DFT results

## BaCaYSbO6 (F-43m)
r2SCAN shifted to the HSE06 gap results
onset of direct absorption at 10 per μm: 6.30 eV
direct absorption at 589 nm: 0.00 per μm
efficiency of an ideal solar cell 0.5 μm thick by direct absorption: 0.0 %

## Sc2Ir5InB2 (P4/mbm)
DFT (r2SCAN) results
nearest neighbours (Ir–B): 2.18 Å
nearest neighbours (Sc–B): 2.71 Å
nearest neighbours (Ir–In): 2.72 Å